At the r²SCANh level, diamond-cubic Ge [Fd-3m] shows an incompressibility of 75 GPa. As measured, Ge (Fd-3m) has a bulk modulus of 75 GPa (diamond, single crystal, adiabatic).